{"compound": "Sc-substituted AlN in the rocksalt structure (Sc cation-site fraction 41.7%)", "system": "σ = 0, single SQS configuration, Al28Sc20N48", "method": "HSE06 on r2SCAN+rVV10 geometries", "remark": "not checked against measurements", "ΔE_VBM with respect to the wurtzite phase (aligned at anion sites) [eV]": 1.13, "conduction-band offset relative to the wurtzite phase, aligned at the anions [eV]": -1.09}
{"compound": "rock salt ZnO with Ti on 2.08% of the cation sites and compensating vacancies on 2.08% of the cation sites", "system": "stress-free, one quasi-random Zn46TiO48 cell", "method": "HSE06 on r2SCAN+rVV10 geometries", "remark": "not checked against measurements", "ΔE_VBM with respect to the wurtzite phase (aligned at anion sites) [eV]": -0.10, "conduction-band offset relative to the wurtzite phase, aligned at the anions [eV]": 0.25}